Calculated properties

Crystal  Symmetry  System  Functional  Remark  Result
Ca₂TiO₄ (Ruddlesden-Popper)  -  (001) film under -2% biaxial strain, Pbca  r²SCAN+rVV10  not checked against measurements  effective number of neighbours coordinating titanium 5.9; max. Ti displacement from ideal site 0.00 Å; max. O displacement from ideal site 0.42 Å
reaction CO* → C* + O* on N-terminated ε-TaN(10-11)  -  -  r²SCAN+rVV10//rev-vdW-DF2  the same calculation in rev-vdW-DF2 missed its lab check  activation energy from the adsorbed reactant 0.67 eV; Ea,app (from the gas-phase reactant) -1.48 eV
SiF₂I + F⁺ + 2e⁻ channel in the electron ionization of gas-phase SiF₃I  -  -  ωB97M-V//ωB97X-D3(BJ)  not checked against measurements  thermochemical reaction threshold ΔE(0 K) 24.17 eV
[Ni(CH₄N₂O)(H₂O)₅]2+ (solvent: water)  -  octahedral, triplet, ligand bound by 1 carbonyl O; ligand, in any protonation state: urea  B3LYP-D4/C-PCM with 12 explicit outer waters  a structure keeps a stray imaginary mode  mean bond length from Ni to the ligand's carbonyl O 2.102 Å; mean Ni–O(aqua) distance 2.107 Å; no. of H-bonds donated to outer H₂O 10; H-bond count with outer waters (solute as acceptor) 6
Ta₃Ga₂  P4/mbm  r2SCAN lattice parameters and atomic positions  r²SCAN with spin–orbit coupling  -  a-axis ρ₀λ figure of merit in the constant-mean-free-path approximation 30.4 ×10⁻¹⁶ Ω m²; ρ₀λ product along c (constant mean free path approximation) 11.6 ×10⁻¹⁶ Ω m²; resistivity × mean free path (constant MFP, based on direction-averaged conductivity) 19.7 ×10⁻¹⁶ Ω m²
gas-phase dissociative electron attachment e⁻ + HfCl4(NHMe2) → HfCl3(NHMe2) + Cl⁻  -  -  ωB97M-V//ωB97X-D3(BJ)  not checked against measurements  thermochemical reaction threshold ΔE(0 K) 1.55 eV
a-InGaZnO₄ at a low density of 4.75 g/cm³  -  Ga atom (bonded to 5 O; 2.62 Å from the defect) at an O vacancy (charge 0; the missing O was bonded to 3 In and 1 Ga; nearest metals In at 1.6 Å, In at 2.2 Å, In at 2.5 Å, Ga at 2.6 Å and Zn at 3.4 Å)  HSE06 on r²SCAN geometries  such values missed their lab check; a learned potential made the glass  ⁷¹Ga C_Q -26.2 MHz
Zn/Ti co-doped zinc-blende GaN (16.7% Zn and 16.7% Ti, as fractions of cation sites)  -  zero stress, one Ga₃₂Zn₈Ti₈N₄₈ special quasirandom structure (SQS)  HSE06 on r²SCAN+rVV10 geometries  not checked against measurements  ΔE_VBM with respect to the wurtzite phase (aligned at anion sites) -0.32 eV; CBM relative to wurtzite CBM (aligned at the anions) 0.10 eV
Ta  Im-3m  Ni migration by the vacancy mechanism, path: the lowest for long-range travel, on Ta's site, paired with a vacancy of Ta  r2SCAN meta-GGA  the same calculation in PBEsol missed its lab check  lowest principal value of the migration dipole tensor, P_saddle − ⟨P_ground⟩ with the ground state averaged over its orientations (positive when it dilates the lattice) 1.9 eV; middle eigenvalue of ΔP = P_saddle − ⟨P_ground state⟩, with ⟨ ⟩ the average over orientations (positive for lattice expansion) 1.9 eV; ΔP_max, largest principal elastic dipole of the transition state after subtracting the orientation-averaged ground-state dipole (positive for dilatation of the crystal) 5.8 eV
OH-terminated amorphous SiO₂ (4.1 OH nm⁻²)  -  band of the symmetric C-H stretch of CH3 bonded to N (2 modes per cell) at the reacting site after the step O-H* + SiMe3(NMe2) → O-SiMe2(NMe2)* + CH4, 1.5 nm² surface cell  rev-vdW-DF2  not checked against measurements; one small patch, and a learned potential made the glass; the product may have lower forms  IIR per cell (E ⊥ surface) 11 km/mol
AlMe2(OiPr) adsorbed on bare Cu(111)  -  molecularly adsorbed at 0.67 per nm²  r²SCAN+rVV10  -  substrate deformation energy E_def,sub 0.08 eV; deformation energy of the adsorbate 0.80 eV; interaction energy of the deformed adsorbate and surface -2.44 eV; non-local dispersion part of the adsorption energy -0.65 eV
Ru(0001), with a quarter layer of O in hcp hollows (2×2)  -  Si atom (in SiH; bonded to H, and to O and 3 Ru of the surface; one of 2 alike) of reacted Si2H6 (split into 2 × SiH2 (on O and Ru) and 2 × H (on Ru)), coverage 0.99 per nm²  r²SCAN on r²SCAN+rVV10 geometries  other products may be lower  ground-state q_Bader(Si) 2.17 e; Bader charge of Si with the core hole (hole charge included) 1.25 e; Bader electron gain ΔN of the adsorbate in response to core ionization (overestimates the transferred charge) 1.62
gaseous MoO(OH)  -  name: hydroxooxomolybdenum  ωB97M-V//ωB97X-D3(BJ)  the doublet is spin-contaminated, so the true gap may differ much  change in electronic energy from quartet to doublet 0.49 eV
substitutional Ce on the Al site at the 180° domain wall lying in the (112̄0) plane of wurtzite AlN  -  armchair inversion domain boundary, defect charge state +1, one defect per 107 Å² of wall area, wall kept planar as it moves  r²SCAN+rVV10  not checked against measurements; uncorrected for its images' field, which can attract the wall  migration barrier for the domain-wall step through the defect, easier direction 1.589 eV; barrier to the wall stepping through the defect in the less favorable direction 1.589 eV; highest overall energy barrier for domain-wall motion past the defect in the easier direction 2.123 eV; ΔE_barrier for the DW to pass the defect, overall, harder direction 2.150 eV
gas-phase DI channel e⁻ + TiBr₃ → 2e⁻ + TiBr₂⁺ + Br  -  -  CCSD(T)//ωB97X-D3(BJ)  not checked against measurements  thermochemical reaction threshold ΔE(0 K) 11.82 eV
an extra Zn atom in amorphous SiO2 of ordinary density, built by bond switching  -  charge 0, mean over cells' lowest sites  HSE06 on r²SCAN geometries  not checked against measurements; the glass is a bond-switching model  solution energy (atomic Zn reference) 0.10 eV